First-principles data

When UIBr3 (C2/m) is calculated with r2SCAN+rVV10, the computed energy gap is 0.87 eV.